Calculated properties

hybrid DFT (HSE06) run on WMoSn (I4/mmm), Mn substituting for Mo, 1 in 10 finished: density of states N(E) averaged over approximately E_F ± 0.4 eV = 0.298 states/eV per atom
DFT (PBEsol) run on Y4GeBi2Te (P2/m, #10), I on the Te site, sublattice concentration 1/4 finished: density of states N(E) averaged over approximately E_F ± 0.4 eV = 0.248 states/eV per atom
AM05 run on LaAl3Si (I4mm, #107), neutral La vacancy, cell size N_atoms = 25 finished: density of states N(E) averaged over approximately E_F ± 0.4 eV = 0.457 states/eV per atom
DFT (PBEsol) run on La3Pt7Ag2 (C2/m, #12), neutral antisite Pt on the Ag sublattice, cell size N_atoms = 36 finished: density of states N(E) averaged over approximately E_F ± 0.4 eV = 0.568 states/eV per atom
r2SCAN+SOC run on Hf3Zr2C2N3 (I4mm, #107) finished: density of states N(E) averaged over approximately E_F ± 0.4 eV = 0.244 states/eV per atom
DFT (LDA) run on La10Ge3As3 (P31m, #157) finished: density of states N(E) averaged over approximately E_F ± 0.4 eV = 0.955 states/eV per atom
DFT (PBEsol) run on Ca3Mg7Ag4 (C2/m, #12) finished: density of states N(E) averaged over approximately E_F ± 0.4 eV = 0.532 states/eV per atom
r2SCAN+rVV10 run on Hf2Nb2S5Te3 (Pm, #6), As on the Te site (site 3 of 3), sublattice concentration 1/6 finished: density of states N(E) averaged over approximately E_F ± 0.4 eV = 0.421 states/eV per atom
hybrid DFT (HSE06) run on YSc2Al (P4mm), Sn substituting for Al, 1 in 8 finished: density of states N(E) averaged over approximately E_F ± 0.4 eV = 0.934 states/eV per atom
DFT (r2SCAN) run on TaWMoCo9 (R3m, #160), Zr on the Ta site, sublattice concentration 1/4 finished: density of states N(E) averaged over approximately E_F ± 0.4 eV = 0.839 states/eV per atom
MS1 run on tetragonal Pt3Al (P4/mbm, #127) (remark: doubtful) finished: density of states N(E) averaged over approximately E_F ± 0.4 eV = 0.504 states/eV per atom
PBEsol+D3(BJ) run on La8GeSe4S3 (R-3m) finished: density of states N(E) averaged over approximately E_F ± 0.4 eV = 0.502 states/eV per atom
r2SCAN+D3(BJ) run on CaYSe2 (R-3m, #166) finished: density of states N(E) averaged over approximately E_F ± 0.4 eV = 0.355 states/eV per atom
r2SCAN+SOC run on Ti7TaC4 (R3m, #160) finished: density of states N(E) averaged over approximately E_F ± 0.4 eV = 0.547 states/eV per atom
DFT (r2SCAN) run on Ca2Pd3AuSi4 (P-4m2, #115), neutral Pd vacancy (site 3 of 3), cell size N_atoms = 40 finished: density of states N(E) averaged over approximately E_F ± 0.4 eV = 0.444 states/eV per atom
hybrid DFT (HSE06) run on MoFeGa (P-62m, #189) finished: density of states N(E) averaged over approximately E_F ± 0.4 eV = 0.345 states/eV per atom
DFT (PBEsol) run on TiNbC (R-3m, #166), neutral Ti vacancy, cell size N_atoms = 24 finished: density of states N(E) averaged over approximately E_F ± 0.4 eV = 0.633 states/eV per atom
hybrid DFT (HSE06) run on Mo2C (P-31m, #162), Pb on the Mo site, sublattice concentration 1/18 finished: density of states N(E) averaged over approximately E_F ± 0.4 eV = 0.441 states/eV per atom
r2SCAN+D3(BJ) run on TaWS3Se (P1), Nb substituting for Ta (next to 6 S), 1 in 4 finished: density of states N(E) averaged over approximately E_F ± 0.4 eV = 0.422 states/eV per atom
DFT (LDA) run on Fe3NiGa12 (Amm2, #38) finished: density of states N(E) averaged over approximately E_F ± 0.4 eV = 0.376 states/eV per atom, largest atomic spin magnetic moment = 0.000 μ_B
hybrid DFT (HSE06) run on Nb3Rh (Fm-3m, #225) finished: density of states N(E) averaged over approximately E_F ± 0.4 eV = 0.543 states/eV per atom
DFT (r2SCAN) run on La2Rh2Pd4B (P4/mmm, #123), Pt on the Pd site (13-fold site), sublattice concentration 1/16 (remark: doubtful) finished: density of states N(E) averaged over approximately E_F ± 0.4 eV = 0.190 states/eV per atom
WC run on Ba3Sc2TaO9 (P-3m1, #164), neutral Ba vacancy (site 2 of 2), cell size N_atoms = 30 finished: density of states N(E) averaged over approximately E_F ± 0.4 eV = 0.708 states/eV per atom
DFT (r2SCAN) run on Mg2Pt6B (P4/mmm, #123), neutral O interstitial, cell size N_atoms = 36 finished: density of states N(E) averaged over approximately E_F ± 0.4 eV = 0.556 states/eV per atom
r2SCAN+SOC run on HfNb11 (C2/m, #12) finished: density of states N(E) averaged over approximately E_F ± 0.4 eV = 1.367 states/eV per atom
DFT (PBEsol) run on ordered Sn0.6Ge0.4 (Cm, #8), In on the Sn site (site 6 of 6), sublattice concentration 1/18 finished: density of states N(E) averaged over approximately E_F ± 0.4 eV = 0.448 states/eV per atom
DFT (PBEsol) run on Sr3Ti2O6 (I4/mmm, #139), N on the O site (next to 1 Ti), 16.7% N-doped finished: density of states N(E) averaged over approximately E_F ± 0.4 eV = 0.282 states/eV per atom
r2SCAN+SOC run on ScHf2ZrN4 (P2/m), neutral N vacancy (next to 3 Hf, 1 Sc and 2 Zr), 32-atom cell finished: density of states N(E) averaged over approximately E_F ± 0.4 eV = 0.273 states/eV per atom
r2SCAN+SOC run on PtCu (Pmc21), Pd substituting for Pt (next to 9 Cu and 3 Pt), 1 in 12 finished: density of states N(E) averaged over approximately E_F ± 0.4 eV = 0.672 states/eV per atom
DFT (PBEsol) run on WMoPd4 (P4/mmm), Ta substituting for W, 1 in 9 finished: density of states N(E) averaged over approximately E_F ± 0.4 eV = 0.732 states/eV per atom
hybrid DFT (HSE06) run on ordered W0.8Mo0.2Si2 (C2/m, #12) finished: density of states N(E) averaged over approximately E_F ± 0.4 eV = 0.061 states/eV per atom
DFT (PBEsol) run on Pd12CuSb3 (P4/mmm), neutral Pd vacancy (site 5 of 5), 32-atom cell finished: density of states N(E) averaged over approximately E_F ± 0.4 eV = 0.558 states/eV per atom